DFT results

## LaCu2Si2 in I4/mmm, tetragonal
r2SCAN meta-GGA results
formation energy: -0.61 eV per atom

## Ca23Ge4SbO32 in Amm2
HSE06 hybrid DFT results
volume: 14.0 Å³ per atom

## MgCu2Ge2 in I4/mmm, tetragonal, (103) face
r2SCAN meta-GGA results
surface energy: 0.77 J/m²

## perovskite PbRuO3 in Pnma, orthorhombic, (001) face
r2SCAN meta-GGA results
adsorption energy of CO by r2SCAN: -0.93 eV